Calculated properties

Crystal; Symmetry; System; Functional; Remark; Result
BN; F-43m; interstitial Ti, in the growth that favours it most, with chemical potentials relative to the elements of -1.97 eV for Ti; r2SCAN with HSE06 band edges; "a lower state may be missing; not checked against measurements"; "defect formation energy of the +1 charge state for E_F at the valence band edge 14.66 eV; defect formation energy of the -2 charge state for E_F at the valence band edge 29.18 eV"
trigonal YOF; -; boron interstitial, at the chemical-potential limit giving the lowest formation energy, Δμ(B) = -0.1 eV (elemental reference); r2SCAN with HSE06 band edges; "a lower state may be missing; not checked against measurements"; "defect formation energy of the +2 charge state for E_F at the valence band edge -3.54 eV; defect formation energy of the +1 charge state for E_F at the valence band edge 0.59 eV; defect formation energy of the 0 charge state for E_F at the valence band edge 5.11 eV; defect formation energy of the -1 charge state for E_F at the valence band edge 10.14 eV; defect formation energy of the -2 charge state for E_F at the valence band edge 15.32 eV; defect formation energy of the -3 charge state for E_F at the valence band edge 21.07 eV"
4H-SiC; P63mc; gadolinium substitutional on carbon, at the 2a Wyckoff position, CN = 4 (Si), d_avg = 1.89 Å, Δμ_i = 0 for all exchanged species, referenced to the pure elements; hybrid DFT (HSE06); "the guest's 4f shell is frozen; not checked against measurements"; defect formation energy of the -1 charge state for E_F at the valence band edge 13.52 eV